When the intrinsic-type stacking fault on the (111) plane of AlSb (F-43m, #216) is calculated with r²SCAN, the planar fault energy is 29.4 mJ/m² and the unrelaxed fault energy is 30.3 mJ/m². When the inclusion of four cubically stacked layers on (0001) in GaP (P63mc) (both faces together) is calculated with PBEsol on r2SCAN geometries (remark: not checked against measurements), the planar fault energy is -86.5 mJ/m². When the intrinsic-type stacking fault on the (111) plane of InAs (F-43m, #216) (with 10×10²⁰ free electrons per cm³) is calculated with r²SCAN (remark: not checked against measurements), the planar fault energy is 41.9 mJ/m². When the extrinsic (extra-plane) stacking fault on (0001) in Hf (P63/mmc, #194) is calculated with r²SCAN (remark: not checked against measurements), the planar fault energy is 494 mJ/m² and the unrelaxed fault energy is 513 mJ/m².